Relaxed structures from a DFT study of Zr on Y's site next to interstitial H in Y2O3 (Ia-3)

They can include metastable forms, forms that only their symmetry keeps from distorting, and reference structures, such as a clean host or a free molecule. Many lattices were held, and may come from another functional. Learned potentials proposed many of the starting structures, and made any amorphous part.

A supercell with the defect (1 H, 48 O, 31 Y and 1 Zr atoms), relaxed in r2SCAN:
81
Lattice="0 10.6089 0 0 0 -10.6089 -10.6089 0 0" pbc="T T T"
Y -5.33 0.007 -10.602
Y -2.654 2.304 -10.582
Y -7.967 2.994 -10.6
Zr -10.605 5.287 -10.607
O -9.189 6.608 -9.675
O -3.828 3.924 -9.564
O -6.833 1.387 -9.546
O -1.525 9.177 -9.473
O -1.049 1.443 -9.25
O -9.666 3.875 -9.282
O -1.31 6.224 -9.218
O -4.215 6.81 -9.25
O -6.371 9.105 -9.225
O -3.939 1.052 -9.099
O -6.709 4.265 -9.12
O -9.259 9.514 -9.136
Y -5.319 2.648 -8.291
Y -0.012 7.945 -8.311
Y -8.313 5.311 -7.958
Y -2.994 5.297 -7.973
Y -7.635 10.59 -7.96
Y -2.315 10.599 -7.946
Y -0.029 2.644 -7.633
Y -5.293 7.953 -7.626
O -9.232 1.069 -6.83
O -1.379 4.271 -6.787
O -6.686 6.342 -6.81
O -3.931 9.557 -6.787
O -6.346 1.48 -6.679
O -4.258 3.809 -6.681
O -9.564 6.795 -6.705
O -1.026 9.097 -6.695
O -1.492 1.392 -6.368
O -9.117 3.934 -6.38
O -3.8 6.669 -6.363
O -6.802 9.226 -6.344
Y -10.598 0.007 -5.331
Y -7.948 2.317 -5.318
Y -2.655 2.981 -5.29
Y -5.3 5.306 -5.3
Y -0.001 5.32 -5.289
Y -7.97 7.619 -5.294
Y -2.648 8.305 -5.311
Y -5.289 10.603 -5.285
O -6.804 3.934 -4.256
O -9.127 9.242 -4.257
O -3.793 1.361 -4.241
O -1.515 6.692 -4.211
O -9.554 1.522 -3.935
O -1.036 3.815 -3.901
O -6.361 6.795 -3.926
O -4.244 9.095 -3.906
O -1.385 9.619 -3.937
O -6.674 1.051 -3.815
O -3.917 4.253 -3.794
O -9.245 6.355 -3.808
Y -5.289 2.629 -2.985
Y -0.065 8.04 -2.942
Y -8.289 0.012 -2.659
Y -7.62 5.326 -2.654
Y -2.278 5.278 -2.644
Y -2.93 10.521 -2.58
Y -10.585 2.658 -2.292
Y -5.309 7.962 -2.299
O -1.389 1.157 -1.519
O -3.878 6.35 -1.511
H -1.449 9.114 -1.46
O -6.689 9.572 -1.497
O -4.252 1.486 -1.357
O -6.377 3.799 -1.373
O -9.273 4.357 -1.402
O -9.471 9.111 -1.4
O -0.867 6.607 -1.341
O -9.133 1.384 -1.05
O -6.776 6.675 -1.04
O -3.93 9.209 -0.981
O -1.404 3.968 -0.908
Y -2.578 7.663 -0.102
Y -0.11 10.494 -0.107
Y -5.285 5.316 -0.001
Y -7.951 8.296 -0.019

A supercell with the defect (1 H, 48 O, 31 Y and 1 Zr atoms), relaxed in HSE06:
81
Lattice="0 10.6089 0 0 0 -10.6089 -10.6089 0 0" pbc="T T T"
Y -5.328 0.006 -10.605
Y -2.654 2.301 -10.581
Y -7.965 3 -10.599
Zr -10.606 5.289 -10.606
O -9.198 6.612 -9.671
O -3.829 3.923 -9.564
O -6.829 1.388 -9.547
O -1.522 9.177 -9.475
O -9.663 3.884 -9.278
O -1.053 1.443 -9.247
O -1.313 6.227 -9.226
O -4.219 6.805 -9.248
O -6.37 9.11 -9.226
O -3.937 1.053 -9.102
O -6.709 4.264 -9.12
O -9.256 9.511 -9.137
Y -5.319 2.647 -8.294
Y -0.012 7.948 -8.314
Y -8.318 5.311 -7.955
Y -2.999 5.296 -7.974
Y -7.631 10.592 -7.96
Y -2.312 10.599 -7.946
Y -0.029 2.644 -7.627
Y -5.295 7.954 -7.622
O -9.231 1.067 -6.826
O -1.381 4.269 -6.786
O -6.689 6.345 -6.806
O -3.931 9.555 -6.786
O -6.349 1.48 -6.68
O -4.257 3.81 -6.682
O -9.564 6.792 -6.705
O -1.032 9.1 -6.697
O -1.488 1.392 -6.368
O -9.121 3.933 -6.38
O -3.806 6.67 -6.365
O -6.801 9.226 -6.345
Y -10.6 0.005 -5.329
Y -7.949 2.313 -5.316
Y -2.655 2.985 -5.29
Y -5.301 5.305 -5.3
Y 0 5.318 -5.289
Y -7.97 7.616 -5.293
Y -2.65 8.306 -5.311
Y -5.289 10.604 -5.286
O -6.8 3.932 -4.254
O -9.131 9.24 -4.255
O -3.798 1.364 -4.245
O -1.511 6.69 -4.212
O -9.554 1.518 -3.933
O -1.038 3.817 -3.898
O -6.362 6.792 -3.925
O -4.244 9.096 -3.908
O -1.385 9.61 -3.94
O -6.675 1.051 -3.816
O -3.916 4.251 -3.796
O -9.239 6.352 -3.813
Y -5.288 2.628 -2.988
Y -0.063 8.039 -2.943
Y -8.292 0.011 -2.658
Y -7.615 5.327 -2.653
Y -2.274 5.28 -2.645
Y -2.93 10.52 -2.582
Y -10.585 2.655 -2.286
Y -5.308 7.963 -2.298
O -1.388 1.155 -1.515
O -3.874 6.353 -1.51
H -1.449 9.116 -1.461
O -6.691 9.57 -1.494
O -4.249 1.483 -1.358
O -6.376 3.802 -1.372
O -9.271 4.355 -1.392
O -9.473 9.114 -1.398
O -0.864 6.605 -1.34
O -9.135 1.387 -1.054
O -6.773 6.677 -1.041
O -3.932 9.211 -0.991
O -1.395 3.967 -0.907
Y -2.58 7.663 -0.103
Y -0.11 10.494 -0.107
Y -5.284 5.317 -0.001
Y -7.951 8.301 -0.019

A supercell with the defect (1 H, 48 O, 31 Y and 1 Zr atoms), relaxed in PBEsol:
81
Lattice="0 10.6089 0 0 0 -10.6089 -10.6089 0 0" pbc="T T T"
Y -5.327 0.006 -10.604
Y -2.655 2.299 -10.581
Y -7.965 3.002 -10.602
Zr -10.606 5.288 -10.605
O -9.193 6.609 -9.67
O -3.832 3.923 -9.563
O -6.825 1.389 -9.546
O -1.515 9.177 -9.474
O -9.661 3.878 -9.281
O -1.055 1.442 -9.247
O -1.312 6.23 -9.221
O -4.216 6.802 -9.247
O -6.37 9.115 -9.224
O -3.937 1.054 -9.106
O -6.71 4.263 -9.126
O -9.254 9.508 -9.139
Y -5.32 2.648 -8.298
Y -0.009 7.947 -8.316
Y -8.321 5.308 -7.957
Y -3.002 5.297 -7.973
Y -7.628 10.592 -7.959
Y -2.308 10.6 -7.946
Y -0.029 2.643 -7.625
Y -5.295 7.953 -7.618
O -9.23 1.069 -6.821
O -1.383 4.267 -6.783
O -6.691 6.343 -6.802
O -3.928 9.553 -6.783
O -6.35 1.475 -6.682
O -4.257 3.815 -6.684
O -9.564 6.787 -6.705
O -1.031 9.105 -6.697
O -1.485 1.392 -6.368
O -9.126 3.931 -6.383
O -3.811 6.672 -6.365
O -6.796 9.224 -6.346
Y -10.6 0.005 -5.328
Y -7.949 2.31 -5.316
Y -2.656 2.989 -5.291
Y -5.302 5.305 -5.301
Y 0 5.318 -5.289
Y -7.971 7.611 -5.293
Y -2.65 8.309 -5.31
Y -5.288 10.604 -5.286
O -6.796 3.93 -4.254
O -9.135 9.238 -4.253
O -3.802 1.365 -4.244
O -1.507 6.692 -4.209
O -9.553 1.514 -3.932
O -1.039 3.82 -3.9
O -6.363 6.789 -3.924
O -4.242 9.101 -3.906
O -1.387 9.61 -3.935
O -6.676 1.052 -3.821
O -3.915 4.251 -3.802
O -9.239 6.353 -3.815
Y -5.288 2.628 -2.993
Y -0.064 8.042 -2.946
Y -8.295 0.012 -2.658
Y -7.612 5.326 -2.655
Y -2.273 5.281 -2.645
Y -2.934 10.52 -2.578
Y -10.587 2.657 -2.284
Y -5.308 7.962 -2.295
O -1.39 1.157 -1.509
O -3.876 6.353 -1.505
H -1.444 9.123 -1.456
O -6.69 9.569 -1.49
O -4.249 1.478 -1.361
O -6.379 3.806 -1.374
O -9.272 4.354 -1.398
O -9.471 9.117 -1.399
O -0.874 6.61 -1.342
O -9.138 1.388 -1.055
O -6.772 6.678 -1.043
O -3.927 9.208 -0.99
O -1.4 3.968 -0.913
Y -2.575 7.658 -0.101
Y -0.111 10.493 -0.108
Y -5.285 5.317 -0.001
Y -7.949 8.303 -0.019

A supercell with the defect (1 H, 48 O, 31 Y and 1 Zr atoms), relaxed in RPBE:
81
Lattice="0 10.6089 0 0 0 -10.6089 -10.6089 0 0" pbc="T T T"
Y -5.33 0.008 -10.602
Y -2.655 2.305 -10.582
Y -7.966 2.992 -10.601
Zr -10.605 5.286 -10.605
O -9.177 6.605 -9.675
O -3.82 3.927 -9.569
O -6.839 1.384 -9.549
O -1.532 9.178 -9.474
O -1.043 1.45 -9.254
O -9.665 3.863 -9.285
O -4.218 6.817 -9.253
O -1.307 6.222 -9.208
O -6.365 9.101 -9.227
O -3.941 1.048 -9.093
O -6.704 4.269 -9.113
O -9.261 9.517 -9.13
Y -5.32 2.649 -8.29
Y -0.011 7.946 -8.31
Y -8.312 5.31 -7.957
Y -2.995 5.298 -7.973
Y -7.636 10.59 -7.959
Y -2.315 10.601 -7.945
Y -0.029 2.644 -7.633
Y -5.293 7.953 -7.627
O -9.234 1.066 -6.837
O -1.378 4.276 -6.795
O -6.683 6.338 -6.816
O -3.934 9.561 -6.796
O -6.342 1.488 -6.676
O -4.263 3.802 -6.678
O -9.568 6.8 -6.701
O -1.023 9.091 -6.692
O -1.497 1.39 -6.364
O -9.113 3.936 -6.376
O -3.795 6.667 -6.359
O -6.809 9.229 -6.338
Y -10.597 0.007 -5.332
Y -7.948 2.318 -5.318
Y -2.656 2.981 -5.29
Y -5.3 5.307 -5.3
Y -0.001 5.319 -5.289
Y -7.971 7.618 -5.293
Y -2.65 8.305 -5.311
Y -5.289 10.604 -5.285
O -6.81 3.937 -4.26
O -9.123 9.244 -4.262
O -3.787 1.358 -4.246
O -1.521 6.689 -4.216
O -9.559 1.528 -3.938
O -1.033 3.808 -3.905
O -6.357 6.802 -3.928
O -4.25 9.087 -3.91
O -1.385 9.623 -3.931
O -6.672 1.047 -3.808
O -3.921 4.257 -3.788
O -9.247 6.35 -3.801
Y -5.289 2.629 -2.984
Y -0.067 8.043 -2.943
Y -8.289 0.012 -2.658
Y -7.62 5.326 -2.655
Y -2.279 5.277 -2.645
Y -2.93 10.519 -2.578
Y -10.584 2.658 -2.293
Y -5.309 7.961 -2.299
O -1.389 1.157 -1.526
O -3.881 6.345 -1.518
H -1.447 9.12 -1.458
O -6.686 9.577 -1.502
O -4.257 1.492 -1.354
O -6.372 3.792 -1.37
O -9.274 4.357 -1.413
O -9.472 9.102 -1.398
O -0.862 6.617 -1.34
O -9.13 1.38 -1.045
O -6.783 6.672 -1.035
O -3.923 9.211 -0.978
O -1.415 3.972 -0.906
Y -2.575 7.663 -0.104
Y -0.114 10.49 -0.111
Y -5.284 5.316 -0.001
Y -7.949 8.296 -0.016
